HSE gives trigonal NaMgSbCl6 (P312, #149) an effective mass of electrons of 1.03 m_e.
mTASK predicts that monoclinic CsNa2TaSe3O (Cm, #8) (at p = 3 GPa) (remark: doubtful) has an effective mass of electrons of 2.22 m_e.
TASK predicts that SiTe2 (I4/mcm) has an effective mass of electrons of 0.46 m_e.
r²SCAN gives monoclinic ordered MoTe1.75Se0.25 (Cm, #8) (-2.4% biaxial strain parallel to (100)) (remark: doubtful) an effective mass of electrons of 0.47 m_e.
LAK predicts that orthorhombic C10H10Ru (Pnma, #62) (+3% shear deformation between [100] and [001]) has an effective mass of electrons of 1.20 m_e.
DFT-LDA gives C10H4N2S2 (P-1) (-1% biaxial strain in the (010) plane) an effective mass of electrons of 2.23 m_e.
GGA-PBEsol predicts that orthorhombic Y3NbO7 (Cmcm, #63) (remark: doubtful) has an effective mass of electrons of 1.97 m_e.
TASK predicts that MgCdZn4O6 (P3m1) has an effective mass of electrons of 0.32 m_e.
mBEEF gives wurtzite CdS (P63mc, #186) an effective mass of electrons of 0.18 m_e. Experimentally, CdS (P63mc) has an electron mass of 0.2 m_e (300 K).
r²SCAN predicts that monoclinic La3AuO6 (P2/m, #10) has an effective mass of electrons of 1.31 m_e.
GLLB-SC predicts that rhombohedral CB4Cl6O (R3m, #160) (at p = 0.5 GPa) (remark: doubtful: the result may have an error that comes from the set-up or the analysis) has an effective mass of electrons of 2.64 m_e.
HSE gives triclinic C4H24F12N12Zr2 (P-1, #2) (remark: doubtful: this method may have relaxed the cell to another structure than the given one) an effective mass of electrons of 1.20 m_e.